The etch step (*CH2)(*O)2SiF + HF(g) + H2O(g) → (*CH2)(*O)SiF2 + *OH + H2O(g) (HF breaking the Si-O back bond, with H2O as the proton's relay; CH2 in place of one of the site's O neighbours) on α-cristobalite SiO2(101) with 4.9 single silanols per nm² (1.63 nm² cell) was studied in HSE06-D3(BJ)//r²SCAN+rVV10 with a CCSD(T) cluster correction (remark: not checked against measurements; a better way to the gas may need less), where its desorption energy of the gas-phase product equals 0.45 eV.